Simulation summary

At the HSE level, a thin film exposing the (100) face of GaPd₂Mn (approximately 8 Å in thickness, {110}-oriented in the parent tetragonal frame, aluminum in place of the outermost gallium) shows an electron work function of 4.3 eV.

According to vdW-DF2, a (110) slab of tetragonal Ni₅Ir₄ (I4/mmm) (film 22.0 angstroms in thickness) has an electron work function of 5.1 eV.

According to GGA-PBEsol, a (0001) slab of trigonal Pd₂IrMg₆ (P3̄m1) (film 8.5 angstroms in thickness) has an electron work function of 3.1 eV.

At the r²SCAN level, a (100) slab of orthorhombic Al₂CoTeO₈ (Cmmm) (film 9.2 angstroms in thickness) shows an electron work function of 6.9 eV.

According to SOGGA, the (100) surface of Zr2Co2Al (P4/mbm) (10.3 Å film) has an electron work function of 3.5 eV.

At the HSE level, a (110) slab of tetragonal Al₂ZnSc₃ (P4/mmm) (film 9.3 angstroms in thickness) (remark: doubtful: the cells may differ in a second way, such as a distortion that only some of them made, so their differences needn't come from the stated change) shows an electron work function of 3.8 eV.

At the r2SCAN+SOC level, a (112̄0) slab of hexagonal SrAs (P6̄m2) (film 7.2 angstroms in thickness) shows an electron work function of 2.8 eV.

According to r²SCAN, the (110) surface of TaIrGe (F-43m) (8.4 Å film) has an electron work function of 4.4 eV.

At the r²SCAN level, a (100) slab of monoclinic Cu₅Mg (C2/m) (film 11.6 angstroms in thickness) shows an electron work function of 4.3 eV.

At the GGA-PBEsol level, a (110) slab of cubic AgAuMg₂ (Fm3̄m) (film 9.2 angstroms in thickness) shows an electron work function of 4.1 eV.

According to GGA-PBEsol, a (110) slab of cubic WSTe (F4̄3m) (film 9.0 angstroms in thickness) has an electron work function of 4.8 eV.

At the HSE level, the (100) surface of UBN (Cmcm) (5.3 Å film) shows an electron work function of 3.3 eV.

According to GGA-PBEsol, the (0001) surface of Ir2Pt (P-3m1) (6.7 Å film) has an electron work function of 5.6 eV.

At the HISS level, a (100) slab of orthorhombic Ga₃V₄Ta (Immm) (film 8.5 angstroms in thickness) shows an electron work function of 4.0 eV.

At the HSEsol level, a (101̄1) slab of rhombohedral Co₆NbTa₆ (R3̄m) (film 12.6 angstroms in thickness) shows an electron work function of 4.3 eV.

According to DFT-LDA, a (100) slab of tetragonal SnGaAu₂La (P4/nmm) (film 9.1 angstroms in thickness) has an electron work function of 4.3 eV.